Within ωB97M-V//ωB97X-D3(BJ), the gas-phase protolysis SnH(CH3)3 + H2 → SnH2(CH3)2 + CH4 is found to have a quantum tunnelling correction factor at 100 °C from the Eckart model for the highest transition state of 140, a quantum tunnelling correction factor at 200 °C from the Eckart model for the highest transition state of 7, a quantum tunnelling correction factor at 300 °C from the Eckart model for the highest transition state of 3.1 and a quantum tunnelling correction factor at 400 °C from the Eckart model for the highest transition state of 2.2. Within r2SCAN+rVV10, an uncharged 180° domain wall in an NbOI2-type monolayer of NbOF2 (started within a pair of chains, two walls per 4 cells) (remark: not checked against measurements; the wall may be at a saddle, and functionals differ widely) is found to have a domain-wall energy per unit length (negative when stripes are favoured) of -1.31 meV/Å, a domain wall thickness from the maximum gradient between adjacent rows of 2.5 Å and a max. polar off-centering between DWs divided by the monodomain value of 1.09. Sn migration by the vacancy mechanism in TaN in P-62m (on Ta's site, paired with a vacancy of Ta) was studied in RPBE on r2SCAN geometries (remark: not checked against measurements; activation energies built on it missed their lab check), where its activation energy for migration in the [001] direction equals 4.46 eV, its upper bound on the migration barrier for three-dimensional diffusion equals 6.80 eV and its peak energy of the highest impurity–vacancy exchange step, measured from the most strongly bound impurity–vacancy pair equals 0.99 eV. Within RPBE + transition-state theory with a kT/h prefactor, non-defect Si-O bond near the interface of a-SiO2 covered by a-Al2O3 (0.4 Å into the amorphous Al2O3 from interface 1, total charge 0, reaction: among the atoms of Si-O + a free H atom, a step that breaks Al-O, Al-O and Al-O and forms Al-O and O-H) (remark: one path at one site in one model; a more direct path may be much lower; not checked against measurements) is found to have a base-10 logarithm of the zero-point-corrected forward rate in s⁻¹ at 125 °C of -4.2, a base-10 logarithm of the zero-point-corrected forward rate in s⁻¹ at 400 °C of 3.0, a log10 of the reverse-reaction rate per second with zero-point vibrational energy correction, 125 °C of 9.5 and a log10 of the reverse-reaction rate per second with zero-point vibrational energy correction, 400 °C of 11.1. V on Si's site near the interface of SiO2 on the polar faces of 4H-SiC (1.3 Å into the 4H-SiC from interface 2, the C face, (000-1), of 4H-SiC against SiO2, at a site bonded to 4 C) was studied in DFT-r2SCAN (remark: one site in one model), where its Hubbard U of the defect level, U_eff, with q = 0 as the middle charge state equals 1.12 eV. Within DFT-r2SCAN, P21/c-phase ZrO2 with 3.12% of the cation sites taken by V and 1.56% of the anion sites taken by N (zero stress, one Zr31VO63N special quasirandom structure (SQS)) (remark: not checked against measurements) is found to have an E − E_Pca2_1 of -48.3 meV per formula unit. Within binary-encounter-Bethe (BEB) theory on G0W0 levels//ωB97X-D3(BJ), gaseous Fe(C2H4)(CO)4 (name: tetracarbonyl(ethylene)iron) (remark: not checked against measurements) is found to have a maximum total electron ionization cross section σ_max of 21.4 Å² and an energy of the electron-impact ionisation cross-section maximum of 92 eV. RuCl2(CO)3 on Ru(0001) with 7.9 preadsorbed CO per nm² (simulation cell of 1.02 nm² in the surface plane) was studied in rev-vdW-DF2 (remark: this method missed its lab check on clean surfaces), where its chemisorption or physisorption energy (negative if bound) equals -2.67 eV. An In atom (bonded to 6 O at 2.11 to 2.52 Å) in amorphous In-Ga oxide (In:Ga = 2:1) (defect-free, quenched sample 6) was studied in DFT-r2SCAN (remark: such values missed their lab check, which had only other elements; a learned potential made the glass), where its indium-115 quadrupolar coupling C_Q equals 201 MHz and its EFG asymmetry parameter η equals 0.49. Within rev-vdW-DF2//r2SCAN+rVV10, the etch step CH3Cl(g) → CH3 (on 1 O) + Cl (on 1 Ti), with the surface's Ti-O parted (CH3Cl breaking its C-Cl bond) on anatase TiO2(001) without adsorbates (lateral cell area of 1.28 nm²) (remark: not checked against measurements; the surface is metastable, as it has a lower form) is found to have an Ea from the adsorbed state of 0.84 eV, an ETS relative to the separated reactants of 0.33 eV and an energy barrier for the back reaction of 1.60 eV. Within HSE06 (partly with r2SCAN force constants) + T-matrix and Boltzmann transport, hafnium-site magnesium in monoclinic hafnium dioxide (orientation-averaged, 1E20 defects/cm3, defect charge +1 e, 1 unpaired e⁻, free-carrier scattering not included) (remark: the same calculation in r2SCAN missed its lab check on dopants that give free carriers; the defect's scattering is probably a little low; leaves out scattering by the defect's spin or reorientation; the host's anharmonic force constants fit less well than usual) is found to have a lattice thermal conductivity (T = 300 K, boundary mean free path Λb = 20 nm) of 4.27 W/(m K), a lattice thermal conductivity (T = 300 K, boundary mean free path Λb = 100 nm) of 6.00 W/(m K) and a lattice thermal conductivity (T = 300 K, boundary mean free path Λb = 1000 nm) of 8.07 W/(m K). The recoil ejection of CuH from the surface of pristine Cu(111) after an uptake of 13.7 H atoms nm⁻² (CuH kicked as a unit along the outward surface normal, shared ligands included, bound by 9 Cu-Cu, 2 Cu-H and 2 H-Cu bonds, Cu 0.79 Å below the topmost atom, 0.66 nm² supercell, T = 0 K, one 5.716 eV recoil trajectory) was studied in r2SCAN molecular dynamics, where its potential energy gained by the system at time 13.95 fs equals 0.29 eV, its potential energy gained by the system at time 26.97 fs equals 0.90 eV, its potential energy gained by the system at time 40.17 fs equals 1.69 eV, its potential energy gained by the system at time 55.57 fs equals 2.67 eV, its potential energy gained by the system at time 73.17 fs equals 3.74 eV and its potential energy gained by the system at time 99.57 fs equals 4.68 eV. Fe on Ga's site next to a vacancy of N in wurtzite GaN in P63mc (net spin 4 μB at charge +2 and 5 μB at charge +1) was studied in DFT-r2SCAN (remark: this method missed its lab check), where its charge-state transition level (+1/+2) referenced to the VBM equals 0.15 eV and its charge-state transition level (+1/+2) under the CBM equals 2.22 eV. The removal of one surface atom as WBr5(g) on initially bare W(110), after adsorbing 10.6 Br per nm² (0.85 nm² cell) was studied in rev-vdW-DF2//r2SCAN+rVV10 (remark: not checked against measurements; an upper bound), where its lowest removal energy found among the sites, with any ligands supplied by the surface equals 5.33 eV. Aluminum-site scandium next to a nitrogen interstitial in 2H-aluminium nitride (defect charge -1, Cs point symmetry) was studied in PBEsol at r2SCAN's lattice, where its nitrogen–nitrogen bond distance in the defect centre equals 1.476 Å. Within transition-state theory on r2SCAN+rVV10, one HCl molecule in a-SiO2 (normal density, bond-switching model) (at one cell's bottleneck, in a ring of 7 Si and 7 O atoms, centred 2.27 Å from the nearest atom of the undisturbed glass, closest contact H to O 1.92 Å) (remark: not checked against measurements; the glass is a bond-switching model; may hold only below about 10^5 Pa; the top is approximate, as no saddle converged; uncertain by an order of magnitude or more; a real film may be far more permeable) is found to have a common logarithm of that cell's permeation coefficient in mol/(m s Pa) for a dilute gas at 25 °C of -33.5. Within DFT-r2SCAN, one fluorine atom introduced into the amorphous W64B20N16 structure (single cell, highest saddle of the easiest percolating path, neighbours B 1.95, W 2.01, W 2.10 Å, no ZPE) (remark: not checked against measurements; one hop may have a higher saddle; for H in metallic glasses such barriers are mostly above the measured ones; a learned potential made the glass) is found to have a permeation activation energy (per atom, referenced to gas-phase F2) of 0.60 eV. Within DFT-r2SCAN, an SnS-type monolayer of PbSnSe2 (Sn and Se above, Pb and Se below) (undisplaced configuration, lattice relaxed independently) (remark: not checked against measurements) is found to have an energy relative to the polar phase of 23.18 meV per 4-atom cell. Within LAK on r2SCAN geometries, a Ga atom (bonded to 4 O; 3.65 Å from the defect) at interstitial H (charge +1; as a hydroxyl; nearest metals Ga at 2.5 Å, In at 2.6 Å, Ga at 2.6 Å, Ga at 2.7 Å and In at 2.8 Å) in non-crystalline In-Ga oxide of metal composition In:Ga = 1:1 (remark: such values missed their lab check; a learned potential made the glass; includes a lasting rearrangement of the glass) is found to have a ⁷¹Ga quadrupole coupling C_Q (eQV_zz/h) of -8.2 MHz. Within r2SCAN-D4//rev-vdW-DF2, solid Y(hmds)(C10H9)2 (C10H9 has SMILES Cc1cc2cccc[c-]2c1) (molecular crystal, space group P21/c, Z = 4 in the primitive cell, hypothetical structure based on the Gd analogue) (remark: the same calculation in rev-vdW-DF2 missed its lab check on differences between like compounds) is found to have a static energy of sublimation ΔE_sub, phonons and molecular vibrations excluded of 131.2 kJ/mol, a ΔH_sub(298 K) estimated as ΔE_static − 2RT of 126.2 kJ/mol and a D4 vdW part of the vibrationless sublimation energy of 96.9 kJ/mol. A Zn atom (bonded to 4 O; 3.85 Å from the defect) at an O vacancy (charge 0; the missing O was bonded to 2 In and 1 Zn; nearest metals In at 2.0 Å, In at 2.1 Å, Zn at 2.6 Å, Zn at 2.8 Å and Zn at 3.4 Å) in non-crystalline In-Zn oxide of metal composition In:Zn = 1:3 was studied in DFT-r2SCAN (remark: not checked against measurements; a learned potential made the glass; it may ionize in a larger cell; with the core hole its sign may differ), where its initial-state chemical shift of the Zn 1s binding energy from its mean in the defect-free film equals -0.14 eV and its Zn 1s binding energy shift without final-state effects, relative to the same atom in the absence of the defect equals 0.01 eV. SiHCl3 adsorbed on Si-terminated Mo3Si(110) precovered with 3.7 PF3 per nm² (1.35 nm² cell) was studied in r2SCAN+rVV10//rev-vdW-DF2 (remark: the same calculation in rev-vdW-DF2 missed its lab check on clean surfaces), where its chemisorption or physisorption energy (negative if bound) equals -0.62 eV. the N_O centre near the interface of Al2O3-capped Al0.25Ga0.75N(0001) (a-Al2O3/Al0.25Ga0.75N(000-1) N-face, interface 2, 2.9 Å into the a-Al2O3, site bonded to 3 Al) was studied in DFT-HSE06 (remark: one site in one model; its depth differs with its charge; this method missed its lab check), where its one third of the trace of the 14N hyperfine tensor A, atom with the most spin, charge state +2 equals 35.9 MHz. Within HISS, missing O atom with S added, near the boundary of amorphous Al2O3 on amorphous InGa3Zn2O8 (0.3 Å into the a-InGa3Zn2O8 from interface 1) (remark: one site in one model; includes a wider rearrangement of the stack; a lower structure may be missing; the passivant doesn't stay bonded at the defect; an unsure charge correction; its depth differs with its charge; not checked against measurements) is found to have a passivation reaction energy (negative if exothermic) exchanging atoms with orthorhombic S8, Fermi level at mid-gap of amorphous InGa3Zn2O8 of -1.60 eV and a H2S passivation energy with H2 as by-product, negative when exothermic, Fermi level mid-gap in amorphous InGa3Zn2O8 of -1.10 eV.